SG4 gives Au2 Co1 Ga1 Sc4 in R-3m, rhombohedral a D(E) averaged from about 0.2 eV below to about 0.2 eV above EF of 0.673 states/eV per atom. rev-vdW-DF2 predicts that MoSSe in Pm (remark: doubtful) has a CBM effective mass of 0.62 m_e. HSE06+D3 predicts that C6H18N8O6S2 in P-1 (-3.6% biaxial strain in the (001) plane) has a calculated direct gap Eg,dir of 4.256 eV, a strain energy per atom of 3.588 meV/atom and a mean in-plane normal stress in the tension-positive convention of -1.498 GPa. Measurements on Se1 Y1 (Fm-3m) find a band gap of 0 eV (a metal, no gap). DFT-PBEsol gives Se1 Y1 in P63mc, hexagonal a calculated E_gap of 0.00 eV. MACE-MPA-0 (machine-learned potential) gives WVO4 in I41md (+1.5% uniaxial strain along [100]) a volume of 11.6 Å³/atom. mBEEF predicts that Ag2 Pd5 Te1 in I4mm, tetragonal (under uniaxial strain of +2.4% in the [001] direction) has a D(E) averaged from about 0.2 eV below to about 0.2 eV above EF of 0.457 states/eV per atom. PET-OMat-S (machine-learned potential) predicts that Heusler MnCo2Si in Fm-3m (+1% biaxial strain in the (111) plane) has a strain energy per atom of 2.927 meV/atom and a mean in-plane normal stress in the tension-positive convention of 4.224 GPa. TM gives Mn2Rh3P in P-3m1 a calculated E_gap of 0.00 eV.